RPBE//rev-vdW-DF2 predicts that the reaction Ru(cymene)(tmm)* → Ru(cyclo[C(CH(CH3)2)CHCHC(CH2)CHCH])(tmm)* + H* on Ru(0001) precovered with 1.9 tmm per nm² (1.59 nm² cell, cymene: p-cymene, tmm: trimethylenemethane) (remark: the barrier may be too high, as the path starts above the reactants' lowest state; the reactant is unbound in this method, so this means little) has a transition-state energy relative to the adsorbed reactant of 2.80 eV.
PBEsol ΔSCF on r2SCAN geometries predicts that Pd at a substitutional site (Pd_Ge) in germanium-I (at the measured lattice, charge -2, atom: Ge with 1 Pd at 2.37 Å and 3 Ge at 2.42 to 2.49 Å, 2.4 Å from the defect) (remark: such values missed their lab check; the ground state's spin is unsure; one k-point can split like atoms by about 0.3 eV; less sure, as charge may have moved towards the hole) has a change in germanium 2p binding energy from its perfect-crystal value of -0.64 eV.
r2SCAN ΔSCF on r2SCAN+rVV10 geometries predicts that an O atom (in C4H11HfO2; bonded to C and Hf; one of 2 alike) of the adsorbed product of the step O-Hf(OEt)3* → O-HfH(OEt)2* + MeCH=O (earlier: Hf(OEt)4 monomer binds at O-H and loses OEt as EtOH) on α-cristobalite SiO2(101) with 4.9 single silanols per nm² (coverage 0.61 per nm²) (remark: its lab check passed, but had no case like this; the product may have lower forms) has an E_B(O 1s) (adsorbate-free surface E_vac = 0, calibrated to one experimental line) of 536.83 eV, an O 1s CLS relative to the substrate component of -1.14 eV, an O 1s core-level shift excluding final-state screening, relative to the same line of the substrate of -0.65 eV and a screening component of the substrate-referenced oxygen 1s binding-energy shift of -0.49 eV.
DD-r2SCAN gives the complex formed by a P substitutional on Si and a Mg substitutional on Si (P_Si–Mg_Si) in β-trisilicon tetranitride in P6_3/m (most stable configuration of each charge state) (remark: not checked against measurements) a (0/+1) level relative to the valence band maximum of 0.64 eV, a pressure coefficient of the energy separation from the VBM up to the (+1/0) level of -2 meV/GPa and a linear pressure coefficient of E_CBM − ε(+1/0) of 16 meV/GPa.